{"compound": "am-HfO₂ with 6.7 F per nm² of surface", "system": "top Hf atom (originally bonded to 5 F and 1 O) carrying 3 Me2amd (the surface has 3 F fewer; Me2amd = N,N'-dimethylacetamidinate), 1.19 nm² cell", "method": "r2SCAN+rVV10", "remark": "a state may be metastable; crowded by its periodic images; one patch of a glass that a learned potential made; the surface is metastable, as it has a lower form", "Hf Bader charge [e]": 2.67, "overall QTAIM (Bader) charge of the ligands [e]": -1.84, "outward displacement of the Hf atom [Å]": 0.17, "shortest bond distance from the Hf atom to the surface [Å]": 1.95, "N_b(Hf–surface), remaining": 3}